Simulation summary

## a-GaZnO (Ga:Zn = 2:1), Ga atom (neighbours O at 1.85, 1.86, 1.88 and 1.88 Å; nearest metal Ga at 3.13 Å; 4.32 Å from the defect) at an O vacancy holding one H (charge 0; as H on metal; the missing O was bonded to 2 Ga and 2 Zn; nearest metals Zn at 1.9 Å, Ga at 2.0 Å, Zn at 2.4 Å, Ga at 2.4 Å and Zn at 3.4 Å)
HSE06 on r²SCAN geometries results
remark: not checked against measurements; a learned potential made the glass; it may ionize in a larger cell; this method's Ga and In couplings were 30 to 70% too small in two measured radicals; the isotropic part lacks core polarization; this form is never the stable one in HSE06
isotropic ⁶⁹Ga hyperfine coupling: 125 MHz
principal ⁶⁹Ga hyperfine value (smallest in size): 122 MHz
principal ⁶⁹Ga hyperfine value (middle in size): 122 MHz
principal ⁶⁹Ga hyperfine value (largest in size): 130 MHz

## InGaZnO4 (amorphous), Ga atom (neighbours O at 1.80, 1.81 and 1.94 Å; nearest metal Zn at 2.89 Å; 1.78 Å from the defect) with the most spin in its sphere at an O vacancy holding one H (charge 0; as H on metal; the missing O was bonded to 2 Ga and 1 Zn; nearest metals Ga at 1.7 Å, Ga at 1.8 Å, Zn at 2.0 Å, Zn at 3.8 Å and In at 3.8 Å)
HSE06 on r²SCAN geometries results
remark: not checked against measurements; a learned potential made the glass; it may ionize in a larger cell; this method's Ga and In couplings were 30 to 70% too small in two measured radicals; the isotropic part lacks core polarization; this form is never the stable one in HSE06
isotropic ⁶⁹Ga hyperfine coupling: 2182 MHz
principal ⁶⁹Ga hyperfine value (smallest in size): 2105 MHz
principal ⁶⁹Ga hyperfine value (middle in size): 2108 MHz
principal ⁶⁹Ga hyperfine value (largest in size): 2332 MHz